Simulation summary

Formula & Method & Remark & Result & expt. \\
\hline
Ta(110) on Mg2SiO4(100) (olivine structure) & r²SCAN+rVV10 & this method failed its lab check & reversible work per unit area to separate the interface into two free surfaces 1.17 J/m^2; work of adhesion (limited to the metal's work of cohesion) 1.17 J/m^2; wetting angle 126 degrees & - \\
P3121 BaZnO2(0001) on P63/mmc MoTe2(0001) & r²SCAN+rVV10 & - & work per unit area to separate the interface into two free surfaces 0.46 J/m^2; shortest nearest-neighbor distance across the interface 2.81 Å; interface dipole Δ 0.11 eV & - \\
CuInS2(110)/Si(110) heterojunction & r²SCAN+rVV10 & - & valence-band edge of CuInS2 above that of Si -0.17 eV & the interface of Si with CuInS2: valence band offset 0.08 eV (in size, core-level XPS) \\
TiIr on 4H-SiC(0001) & DFT (r2SCAN) & - & interface energy E_int 1.48 J/m^2 & - \\
Ba3V2O8(01-12) covered by ZrSi2(010) & r²SCAN+rVV10 with HSE06 band edges & this method failed a lab check: a barrier's change between two metals on one substrate & Schottky barrier height for electrons 1.42 eV; Schottky barrier height for holes 3.92 eV & - \\
Pm-3m PrMg(100) on C2221 BaNb2O6(021) & r²SCAN+rVV10 with HSE06 band edges & this method failed a lab check: a barrier's change between two metals on one substrate; 4f levels left out & Schottky barrier height for electrons 0.24 eV; Schottky barrier height for holes 4.10 eV & - \\
t-HfO2(001)/hexagonal CdSe(10-10) heterojunction & r²SCAN+rVV10 with HSE06 band edges & - & valence-band edge of HfO2 above that of CdSe -2.51 eV; conduction-band edge of HfO2 above that of CdSe 2.34 eV & - \\
ZnS(001) with a Rh2Si overlayer & DFT (r2SCAN) & - & interface energy E_int 1.43 J/m^2 & - \\
largely disordered Ir3La on top of amorphous HfO2, with 4.5 O/nm² at the interface & DFT (r2SCAN) & a learned potential made the glass & vacuum work function of the electrode cleaved from the insulator 3.076 eV & - \\
BeTe(110)/BaMgF4(010) heterojunction & r²SCAN+rVV10 with HSE06 band edges & - & valence-band edge of BeTe above that of BaMgF4 6.49 eV; conduction-band edge of BeTe above that of BaMgF4 -0.59 eV & - \\
ZnSiAs2(100) covered by TmMg(100) & r²SCAN+rVV10 with HSE06 band edges & this method failed a lab check: a barrier's change between two metals on one substrate; 4f levels left out & Schottky barrier height for electrons 1.00 eV; Schottky barrier height for holes 0.69 eV & - \\
Ti6O(0001) grown on hexagonal BN(0001) & r²SCAN+rVV10 & this method failed a lab check: work of separation & work per unit area to separate the interface into two free surfaces 1.00 J/m^2 & - \\